Formula, Space group, Case, Functional, Remark, Computed band gap [eV]
rhombohedral strontium tantalum zirconium oxide (Sr2TaZrO6), R-3, -, OFR2, -, 0.00
rhombohedral intermetallic Ni5Sn, R32, spins ferromagnetic, HISS, -, 0.00
orthorhombic intermetallic MoIrCo5Al, Amm2, -1% biaxial strain in the (100) plane, DFT-r2SCAN, -, 0.00
orthorhombic barium nickel niobium oxide (Ba4NiNbO8), Cmmm, -, PBEsol+DMFT, -, 0.33
YPd5Al4, P4/mmm, +1.5% uniaxial strain along [100], DFT-HSE06, -, 0.00
cubic cesium lithium bismuth iodide (Cs2LiBiI6), Fm-3m, -, WC, -, 1.81
monoclinic As1 Cd2 Ge1 P3 Sn1, Cm, -, DFT-r2SCAN, -, 0.00
orthorhombic manganese zinc fluoride (MnZnF4), Pnc2, -, r²SCANh, not the ground state, 3.19
rhombohedral chromium hafnium carbide (Cr2Hf2C3), R3m, +1% biaxial strain in the (10-10) plane, TASK, -, 0.00
orthorhombic intermetallic Nb3W2Mo3, Immm, +2% biaxial strain in the (001) plane, DFT-PBEsol, -, 0.00
triclinic mercury indium bromide (HgInBr4), P-1, on the lattice of HgGaBr4, GW (G₀W₀@r²SCAN), -, 3.94
trigonal magnesium cadmium zinc oxide (Mg2CdZnO4), P3m1, +2.4% biaxial strain in the (0001) plane, DFT-HSE06, -, 2.26